| Crystal | Space group | Method | DOS within ~0.2 eV of EF [states/eV per atom] | Average Fermi velocity [10⁵ m/s] |
|---|---|---|---|---|
| NbNi | P4/nmm | r²SCAN+rVV10 | 0.673 | 3.704 |